compound, symmetry, functional, E_f [eV atom⁻¹]
SrNi2Fe(PO4)3, Imma, r2SCAN+U, -2.4